First-principles data

a free-standing (110) film of 6 cation layers cut from tetragonal (P42/nmc) HfO2, indexed on a 3.6 × 3.6 × 5.2 Å cell, 2×1 cell, bare, held to its symmetry / r²SCAN+rVV10 (remark: not checked against measurements) / bulk energy of the parent phase with respect to monoclinic P21/c bulk 127.8 meV per cation
free-standing (211) slab of antipolar orthorhombic (Pbca) ZrO2 with 2 cation layers, Miller indices referred to a 10.1 × 5.3 × 5.1 Å cell, clean surface / LDA on r²SCAN+rVV10 geometries (remark: not checked against measurements) / bulk energy of the parent phase with respect to monoclinic P21/c bulk 26.4 meV per cation
a free-standing (011) film of 8 cation layers cut from polar orthorhombic (Pca21) Hf0.5Zr0.5O2, polar axis c, Hf and Zr in alternate planes, with 4 H2O taken up on each face per 37 Å² cell / LDA on r²SCAN+rVV10 geometries (remark: not checked against measurements) / bulk energy of the parent phase with respect to monoclinic P21/c bulk 43.3 meV per cation